With DFT-r2SCAN, we obtain for rhombohedral Mg₃Au₄ [R-3] a nearest neighbours (Mg–Au) of 2.75 Å and a nearest neighbours (Au–Au) of 2.81 Å. With DFT-r2SCAN, we obtain for rhombohedral Ta₇W [R-3m] a nearest neighbours (Ta–W) of 2.80 Å. Calculations on monoclinic BiIrTe [P2₁/c] with r2SCAN+rVV10 yield a nearest neighbours (Ir–Te) of 2.64 Å and a nearest neighbours (Bi–Ir) of 2.71 Å. Calculations on tetragonal BaIn₂Ga₂ [I4/mmm] with DFT-r2SCAN yield a nearest neighbours (In–Ga) of 2.80 Å and a nearest neighbours (Ba–In) of 3.73 Å. Calculations on tetragonal K₂PtNpO₆ [I4/mmm] with DFT-r2SCAN yield a nearest neighbours (Np–O) of 1.85 Å, a nearest neighbours (Pt–O) of 1.92 Å and a nearest neighbours (K–O) of 2.92 Å. With r2SCAN+rVV10, we obtain for monoclinic CoTaTe₃ [P2₁/m] a nearest neighbours (Co–Te) of 2.56 Å and a nearest neighbours (Ta–Te) of 2.73 Å. With DFT-r2SCAN, we obtain for orthorhombic TbPdGe₂ [Immm] a nearest neighbours (Ge–Ge) of 2.42 Å, a nearest neighbours (Pd–Ge) of 2.47 Å, a nearest neighbours (Tb–Ge) of 3.00 Å and a nearest neighbours (Tb–Pd) of 3.19 Å. With r2SCAN+rVV10, we obtain for Rb4La3USe8 [R-3m] a nearest neighbours (U–Se) of 2.98 Å, a nearest neighbours (La–Se) of 3.02 Å and a nearest neighbours (Rb–Se) of 3.44 Å.